When orthorhombic LaZn2GaGe (010) (Imm2) (film 4.3 angstroms in thickness) is calculated with PBEsol, the D(E) averaged from about 0.2 eV below to about 0.2 eV above E_F is 0.955 states/eV per atom.
We ran MS1 on the (11-20) surface of HfZr2TiN4 (P3m1) (4.6 Å film) and found that its D(E) averaged from about 0.2 eV below to about 0.2 eV above E_F is 0.621 states/eV per atom.
We ran mBEEF on tetragonal ScRhPtSn (100) (I-4m2) (film 6.3 angstroms in thickness) and found that its D(E) averaged from about 0.2 eV below to about 0.2 eV above E_F is 0.614 states/eV per atom.
We ran AM05 on the (100) surface of Ag8Al (I4/mmm) (17.1 Å film) (remark: doubtful) and found that its D(E) averaged from about 0.2 eV below to about 0.2 eV above E_F is 0.264 states/eV per atom.
We ran r2SCAN on the (001) surface of BaPdSn (P213) (7.1 Å film) and found that its D(E) averaged from about 0.2 eV below to about 0.2 eV above E_F is 0.740 states/eV per atom.
When hexagonal Ca3Mg3In2 (P-62m) is calculated with r2SCAN, the D(E) averaged from about 0.2 eV below to about 0.2 eV above E_F is 0.538 states/eV per atom.
When tetragonal WRh3 (100) (I4/mmm) (film 5.7 angstroms in thickness) is calculated with HSE06, the D(E) averaged from about 0.2 eV below to about 0.2 eV above E_F is 0.678 states/eV per atom.
When the (10-10) surface of LaScCu4 (P6/mmm) (7.3 Å film) is calculated with PBEsol, the D(E) averaged from about 0.2 eV below to about 0.2 eV above E_F is 0.788 states/eV per atom.
We ran SCAN+rVV10 on hexagonal FeCoPt (11-20) (P-6m2) (film 10.2 angstroms in thickness) and found that its D(E) averaged from about 0.2 eV below to about 0.2 eV above E_F is 0.645 states/eV per atom, its spin polarisation of the electronic states near the Fermi level is -58.19 % and its largest local magnetic moment (spin contribution) is 3.182 μ_B.
When Mn2CoSn (F-43m) is calculated with PBEsol (remark: doubtful), the D(E) averaged from about 0.2 eV below to about 0.2 eV above E_F is 1.067 states/eV per atom, the average electron speed at the Fermi level is 1.026 10⁵ m/s, the spin polarisation of the electronic states near the Fermi level is 85.73 % and the largest local magnetic moment (spin contribution) is 2.970 μ_B.
We ran BEEF-vdW on hexagonal Mo3Ru5 (P-6m2) and found that its D(E) averaged from about 0.2 eV below to about 0.2 eV above E_F is 0.943 states/eV per atom.
We ran PBEsol on rhombohedral CaTaN2 (R-3m) and found that its D(E) averaged from about 0.2 eV below to about 0.2 eV above E_F is 0.317 states/eV per atom and its average electron speed at the Fermi level is 6.018 10⁵ m/s.
We ran PBEsol on a (100)-oriented film of Co2Ge (roughly 7 angstroms thick) and found that its D(E) averaged from about 0.2 eV below to about 0.2 eV above E_F is 1.273 states/eV per atom, its spin polarisation of the electronic states near the Fermi level is -60.52 % and its largest local magnetic moment (spin contribution) is 1.391 μ_B.
When a 2D sheet of rhombohedral Ta2CSb2 (R-3m) (3-layer stack) is calculated with HISS, the D(E) averaged from about 0.2 eV below to about 0.2 eV above E_F is 0.312 states/eV per atom.
We ran r2SCAN on a (001)-oriented film of FeAs (ca. 9 Å thick, outermost arsenic exchanged for phosphorus) and found that its D(E) averaged from about 0.2 eV below to about 0.2 eV above E_F is 0.560 states/eV per atom, its spin polarisation of the electronic states near the Fermi level is -25.20 % and its largest local magnetic moment (spin contribution) is 2.358 μ_B.
When orthorhombic Ti2Cu3Al (100) (Cmmm) (film 8.3 angstroms in thickness) is calculated with PBEsol, the D(E) averaged from about 0.2 eV below to about 0.2 eV above E_F is 0.857 states/eV per atom, the spin polarisation of the electronic states near the Fermi level is 9.15 % and the largest local magnetic moment (spin contribution) is 0.722 μ_B.
When hexagonal Mg3Pd2Ag3 (P-62m) is calculated with r2SCAN, the D(E) averaged from about 0.2 eV below to about 0.2 eV above E_F is 0.327 states/eV per atom.
We ran LDA on tetragonal Ag4Al (101) (I4/m) (film 10.2 angstroms in thickness) (remark: doubtful) and found that its D(E) averaged from about 0.2 eV below to about 0.2 eV above E_F is 0.346 states/eV per atom.
We ran HSE06 on a (001) film of Ni4Au2Sn7 (about 8 Å thick (on the ordered crystal's own axes), with Si for the outermost Sn) and found that its D(E) averaged from about 0.2 eV below to about 0.2 eV above E_F is 0.419 states/eV per atom.
When a (10-10)-oriented film of Ti3Ni3GeSi2 (thickness t ≈ 10 Å (ordered-cell indices), Sn substitution at the outermost Si sites) is calculated with r2SCAN, the D(E) averaged from about 0.2 eV below to about 0.2 eV above E_F is 0.854 states/eV per atom.
We ran r2SCAN on tetragonal Nb2W (001) (I4/mmm) (film 14.6 angstroms in thickness) and found that its D(E) averaged from about 0.2 eV below to about 0.2 eV above E_F is 0.975 states/eV per atom.
When the (110) surface of TaRh2Al (P4/mmm) (10.2 Å film) is calculated with LDA, the D(E) averaged from about 0.2 eV below to about 0.2 eV above E_F is 0.680 states/eV per atom.
When tetragonal HfWO4 (100) (I4_1md) (film 10.2 angstroms in thickness) is calculated with MS-PBEl, the D(E) averaged from about 0.2 eV below to about 0.2 eV above E_F is 0.287 states/eV per atom.
When monoclinic MgZnGa (100) (C2/m) (film 11.3 angstroms in thickness) is calculated with LDA, the D(E) averaged from about 0.2 eV below to about 0.2 eV above E_F is 0.330 states/eV per atom.